Simulation summary

rutile TiO2 with 2 Y for Ti and 1 O vacancy in 8 formula units, lowest arrangement found, (101) film clamped to the lattice of IrO2, space group P1, the ideal rutile cell's axes; DFT (PBEsol) (remark: the same calculation in r2SCAN+rVV10 missed its lab check; the rutile cell is partly reconstructed; the cell is polar, so this may be a frozen ferroelectric's response; r2SCAN+rVV10 missed a lab check of how strain shifts anatase's soft mode; undoped rutile TiO2 comes out much too soft); soft-mode frequency (E ∥ a): 248 cm^-1; soft-mode frequency along the b axis: 78 cm^-1; soft phonon frequency for polarization along c: 78 cm^-1; soft-mode fraction of the ionic dielectric tensor component ε$_{ion}$,aa: 0.10; b-axis soft-mode contribution normalized to the b-axis ionic dielectric constant: 0.28; c-axis soft-mode contribution normalized to the c-axis ionic dielectric constant: 0.47
a regular O atom near the interface of amorphous Al2O3 on amorphous InGaZn4O7, 2.6 Å into the amorphous InGaZn4O7 from interface 2, total charge +1, reaction: O-H → H on another O, sought towards the channel's middle; HISS + transition-state theory with a kT/h prefactor (remark: one path at one site in one model; not checked against measurements); common logarithm of the forward rate coefficient in s⁻¹, with zero-point correction, at 125 °C: 1.4; common logarithm of the forward rate coefficient in s⁻¹, with zero-point correction, at 400 °C: 6.3; common logarithm of the zero-point-corrected back-reaction rate in s⁻¹ at 125 °C: 0.6; common logarithm of the zero-point-corrected back-reaction rate in s⁻¹ at 400 °C: 5.9
F$_{2}$/amorphous InGaZnO$_{4}$ adsorption system with a bare substrate, intact molecule, surface coverage 0.86 nm^-2; HSE06-D3//r2SCAN+rVV10 (remark: not checked against measurements; one small patch, and a learned potential made the glass; at best metastable, as a reacted form is lower in r2SCAN+rVV10); E$_{ads}$ (negative for stable adsorption): -0.05 eV
ScAl7N8 (Cm), interstitial B, an ordered alloy; r2SCAN with HSE06 band edges (remark: a lower state may be missing; an unsure finite-size correction; the host's gap may be too narrow); (3+/2+) defect level above the top of the valence band: 2.45 eV; (3+/2+) defect level below the bottom of the conduction band: 2.90 eV
diamond cubic Si (Fd$\bar{3}$m), S–vacancy pair (SSi–VSi), charge +1, spin 1/2, about Cs symmetry, nucleus: Si with 4 Si at 2.35 to 2.36 Å, 5.92 Å from the atom with the most spin, mean of 2 alike; PBEsol on HSE06 geometries (remark: the isotropic part lacks core polarization); ²⁹Si Fermi contact term: -12.1 MHz; b(²⁹Si) (A∥ = a + 2b): -1.98 MHz
reaction Rh(cod)(Cp)* → Rh(cyclo[CCHCHCHCH])(cod)* + H* on Rh(111) precovered with 10.2 H per nm², 1.57 nm² cell, cod: 1,5-cyclooctadiene; rev-vdW-DF2 (remark: the barrier may be too high, as the path starts above the reactants' lowest state); stretched C-H bond length in the TS geometry (bond breaking): 1.50 angstrom; magnitude of the imaginary vibrational wavenumber at the saddle point, slab kept rigid: 521 cm^-1; net Bader charge of the adsorbate at the transition state: 0.17 e; zero-point vibrational energy correction to the forward reaction barrier: -0.13 eV
initially unpassivated platinum (111) surface with hydrogen adsorbed to an areal density of 3.7 atoms/nm², reaction 1/2 H2(g) → H(surface), 0.80 nm² slab cell; r2SCAN+rVV10 (remark: this method missed its lab check; r2SCAN+rVV10's magnetism here may be an artefact); average ΔE of reaction over the coverage range from zero to the present coverage: -0.57 eV; average ΔE of reaction over the coverage range from 1.2 per nm² to the present coverage: -0.56 eV
zinc-blende AlAs (F-43m), Si on As's site, charge -1; DFT (PBEsol); diagonal element of the isotropic on-site force-constant matrix of Si: 11.8 eV/Å²
amorphous HfO$_{2}$ with 6.7 OH/nm², reaction O-H* + HfCl4 → O-HfCl3* + HCl at a full inhibitor layer of ethanethiol (bound by EtSH + OH* → C2H5S* + H2O; 3.3 per nm²), in-plane cell area 1.19 nm²; r2SCAN+rVV10 (remark: not checked against measurements; from a constrained structure, not a true saddle; one patch of a glass that a learned potential made); ΔE‡ relative to the separated reactants: -0.79 eV; activation energy from the adsorbed state: 0.64 eV; inhibitor-induced shift in transition-state energy (inhibited minus uninhibited surface, each at its best site): 0.85 eV
anatase cell of 8 TiO$_{2}$ units with 2 Sc and 2 Ta occupying Ti positions, lowest in energy of the arrangements tried, relaxed to σ$_{ij}$ = 0, P$\bar{1}$ space group, indexed on the ideal anatase cell with a ≤ b; PBEsol on r2SCAN+rVV10 geometries (remark: this method missed its lab check); high-frequency dielectric constant along a: 5.61; optical dielectric constant along the b axis: 5.73; optical dielectric constant along the c axis: 5.22
ZrO$_{2}$:Cr (Pca2₁, 12.5% cation-site substitution, 3.12% of O sites vacant for charge balance), unstressed, one Zr$_{28}$Cr$_{4}$O$_{62}$ special quasi-random structure, single-domain, long axis labelled 1, positive 3 along the polarization relative to the fluorite parent phase; DFT (PBEsol) (remark: not checked against measurements); piezoelectric tensor element e33: -1.06 C m⁻²; piezoelectric tensor element e31: -0.79 C m⁻²; piezoelectric tensor element e32: -1.31 C m⁻²; piezoelectric tensor element e15: -0.07 C m⁻²; piezoelectric tensor element e24: 0.70 C m⁻²
amorphous Al$_{2}$O$_{3}$ with 7.2 OH/nm², reaction O-H* + MoCl5 → O-MoCl4* + HCl at a full inhibitor layer of bis(dimethylamino)dimethylsilane (bound by SiMe2(NMe2)2 + H* → SiC4H12N* + C2H7N; 1.8 per nm²), 1.11 nm² supercell, gas pressure 10 Pa; transition-state theory on rev-vdW-DF2//r2SCAN+rVV10 (remark: not checked against measurements; from a constrained structure, not a true saddle; one patch of a glass that a learned potential made; the slab has a lower form; the top may be a constrained point on the way into the layer; with estimated vibrations); E$_{a}$(from adsorbed state, 400 °C) in the Arrhenius rate law: 0.41 eV; log10(k/s⁻¹) from the adsorbed state at 400 °C: 9.1; decadic logarithm of the reverse reaction rate constant, k in s⁻¹, at 400 °C: 10.9; log10 of the reaction probability at 400 °C: -3.9
rock salt Al0.83Sc0.17N with La on 8.33% of the cation sites, stress-free, one quasi-random Al36Sc8La4N48 cell; r2SCAN meta-GGA (remark: not checked against measurements); unit-cell dimension a: 4.301 angstrom
CCHCCHCO(ads) → CHCCHC(ads) + CO(ads) on Co(0001); rev-vdW-DF2 (remark: this method missed its lab check); energy barrier for the surface reaction from the adsorbed initial state: 0.58 eV
AlN(0001), with three F for every four top Al atoms, etch step *AlF + HF(g) → *AlF-F + H (on 1 N) (HF splitting its H-F bond), site with four N–Al bonds (1.91, 1.91, 1.91, 1.91 Å) on one N in the starting structure, 1.00 nm² per cell; rev-vdW-DF2//r2SCAN+rVV10 (remark: not checked against measurements; a higher saddle may lie on the way; the polar slab has an unscreened field; the saddle covers only a later part of the step); activation barrier relative to the adsorbed reactants: 1.15 eV; saddle-point energy relative to the separated-reactant asymptote: -0.15 eV
glassy SiO$_{2}$ of low density, one Ar atom, at the saddle point of the hop through one cell's limiting aperture, a ring window of 10 Si and 10 O atoms, centered 2.87 Å from the closest atom of the undeformed glass, nearest contact Ar–O 2.97 Å; r2SCAN+rVV10 (remark: the glass is a bond-switching model; the top is approximate, as no saddle converged); harmonic vibrational frequency of the guest's highest mode with the glass atoms frozen: 130 cm^-1; 2nd highest guest harmonic frequency in the frozen-host approximation: 70 cm^-1
second transition state in the aqueous oxidation of the Si-H bond of SiH2(GeH3)-H (a cluster model of SiGe) by H2O2, 3 further explicit waters, etchant at 1 mol/L, multistep oxidation; at this point: H-O forms, Si-H breaks and O-O breaks; B3LYP-D4/C-PCM; Si–H distance to the leaving group: 1.547 angstrom; imaginary frequency (absolute value): 566 cm^-1
O vacancy near the interface of Al$_{2}$O$_{3}$ on cation-terminated In$_{0.5}$Ga$_{0.5}$As(001), 5.8 Å into the amorphous Al2O3 from interface 1, the upper cation-terminated (001) face of In0.5Ga0.5As against Al2O3, total charge +2, reaction: H in the O vacancy + H on a nearby anion → the vacancy + H2; r2SCAN + harmonic transition-state theory (remark: one path at one site in one model; only H's modes are counted, with one too many at the saddle; no tunnelling; not checked against measurements); hydrogen/deuterium rate ratio of the forward reaction at 125 °C: 1.2; hydrogen/deuterium rate ratio of the forward reaction at 400 °C: 1.0
Co(SiH$_{3}$)(CO)$_{4}$⁺ → Co(SiH$_{3}$)(CO)$_{3}$⁺ + CO (gas phase); ωB97M-V//ωB97X-D3(BJ) (remark: not checked against measurements; far from the other functionals; the double hybrid and the other functionals disagree); E$_{diss}$ at 0 K: 0.89 eV
interstitial H near the HfO$_{2}$/Si(001) interface, 0.3 Å into the Si from interface 1, the upper (001) face of Si against HfO2, bonded to 1 O at charge +1, bonded to 2 Hf at charge -1; HSE06 hybrid DFT (remark: one site in one model; one charge is only metastable; its depth differs with its charge; this method missed its lab check; includes rebonding); mass-weighted atomic displacement on charge capture or emission, ΔQ (+1/-1): 12.4 amu^½ Å
Br⁻ + SbBr(NH$_{2}$)⁺ ion-pair channel of gas-phase SbBr$_{2}$(NH$_{2}$) under electron impact; PBE0-D3(BJ)//ωB97X-D3(BJ) (remark: not checked against measurements); thermochemical threshold E$_{th}$(0 K): 6.90 eV
the aqueous cleavage of the Si-O bond of Si(OSiH3)(OH)2-OH (a cluster model of SiO2) by HF2⁻, 3 further explicit waters, etchant at 1 mol/L, associative path; LC-ωPBE-D3(BJ)/SMD//B3LYP-D4 (remark: this method missed its lab check; the change with temperature is unreliable); log10 of the per-bond transition state theory rate in s⁻¹ at 80 °C in 1 M etchant: 3.4
the aqueous cleavage of the Si-H bond of SiH(GeH3)F-H (a cluster model of SiGe) by F⁻, 3 further explicit waters, etchant at 1 mol/L, associative path; LC-ωPBE-D3(BJ)/SMD//B3LYP-D4 (remark: this method missed its lab check); ΔG of the reactant complex vs. separated reactants (25 °C): 42.5 kJ mol⁻¹; ΔG of the adduct intermediate with respect to the separate reactants at 25 °C: 6.3 kJ mol⁻¹; Gibbs energy of the second transition state relative to the separated reactants (Si-O forms, Si-H breaks and 2 H transfers, 25 °C): 100.3 kJ/mol; G(product complex) − G(separated reactants) at 25 °C: -73.7 kJ mol⁻¹
single Mo adatom on uncoated ZrN(100), adsorbed without reacting with the surface; r2SCAN+rVV10 (remark: this method missed its lab check); adatom adsorption energy vs. free atom, sign chosen so that positive means bound: 2.69 eV